{"compound": "HfSe2", "system": "2D sheet, bilayer, parallel stacking, Se over Hf", "method": "LDA", "ionisation energy [eV]": 5.7}
{"compound": "SnO2", "system": "2D sheet, bilayer, 0° twist, O over deeper-lying O", "method": "HSEsol", "ionisation energy [eV]": 9.6}
{"compound": "SnS2", "system": "2D sheet, bilayer, 0° twist, S over deeper-lying S", "method": "rVV10", "ionisation energy [eV]": 6.8}
{"compound": "GeC", "system": "2D sheet, bilayer, parallel stacking, C above a hollow site", "method": "PBE", "remark": "doubtful", "ionisation energy [eV]": 4.9}